Simulation summary

BHOH/Ru(0001) by rev-vdW-DF2 (remark: a bond is so stretched that an adsorbate may be little more than its pieces) -> net Bader charge on the adsorbate -0.05 e, work function change on adsorption (one adsorbate per 1.02 nm²) -0.12 eV, highest harmonic wavenumber of the adsorbate 3676 cm-1
CH3CH2CH2 adsorbed on Si-terminated tetragonal MoSi2(112) by rev-vdW-DF2 -> net Bader charge on the adsorbate -0.62 e, work function change on adsorption (one adsorbate per 1.24 nm²) -0.20 eV, highest harmonic wavenumber of the adsorbate 3000 cm-1
atomic aluminum adsorbed on molybdenum (111) by rev-vdW-DF2 -> net Bader charge on the adsorbate 0.37 e, work function change on adsorption (one adsorbate per 1.2 nm²) 0.06 eV, highest harmonic wavenumber of the adsorbate 267 cm-1
Ni(tmeda) adsorbed on Si-terminated NiSi2(111), tmeda: tetramethylethylenediamine by rev-vdW-DF2 -> net Bader charge on the adsorbate 0.04 e, work function change on adsorption (one adsorbate per 1.15 nm²) -1.71 eV, highest harmonic wavenumber of the adsorbate 3039 cm-1
butanal adsorbed on α-cristobalite SiO2(101) with 4.9 single silanols per nm², non-dissociative adsorption, θ = 0.61 nm⁻² by r2SCAN+rVV10 (remark: at best metastable, as a reacted form is lower in r2SCAN+rVV10) -> net Bader charge on the adsorbate 0.05 e, vacuum level shift on adsorption -0.44 eV
TiCpNCl adsorbed on N/Ti-terminated TiN(100) by rev-vdW-DF2 -> net Bader charge on the adsorbate -0.66 e, work function change on adsorption (one adsorbate per 1.07 nm²) 0.54 eV, highest harmonic wavenumber of the adsorbate 3157 cm-1
CH3NHC/Ir(111) by rev-vdW-DF2 -> net Bader charge on the adsorbate -0.08 e, work function change on adsorption (one adsorbate per 1.03 nm²) -1.04 eV, highest harmonic wavenumber of the adsorbate 3455 cm-1
CH2CHC(O)CHCHC/Rh(211) by rev-vdW-DF2 -> net Bader charge on the adsorbate -0.85 e, work function change on adsorption (one adsorbate per 1.07 nm²) -0.66 eV, highest harmonic wavenumber of the adsorbate 3052 cm-1
PhSH adsorbed on β-Si3N4(0001) with 6.0 F and 6.0 NH per nm², non-dissociative adsorption, θ = 0.67 nm⁻² by r2SCAN+rVV10 -> net Bader charge on the adsorbate 0.05 e, vacuum level shift on adsorption -0.11 eV
HfCl4 adsorbed on GaN(10-10) whose surface Ga and N atoms each bind a single F and a single H, respectively, non-dissociative adsorption, θ = 1.01 nm⁻² by r2SCAN+rVV10 (remark: at best metastable, as a reacted form is lower in r2SCAN+rVV10) -> net Bader charge on the adsorbate 0.03 e, vacuum level shift on adsorption 0.90 eV
N2 adsorbed on bare monoclinic ZrO2(-111), coverage 0.75 per nm², intact by r2SCAN+rVV10 -> net Bader charge on the adsorbate -0.01 e, vacuum level shift on adsorption -0.15 eV
AlMe3 adsorbed on Si0.5Ge0.5(100), with OH on each dimer's Si and H on its Ge, on alternate sides of the row, non-dissociative adsorption, θ = 0.82 nm⁻² by r2SCAN+rVV10 (remark: one random arrangement of the alloy; at best metastable, as a reacted form is lower in r2SCAN+rVV10) -> net Bader charge on the adsorbate 0.04 e, vacuum level shift on adsorption 0.57 eV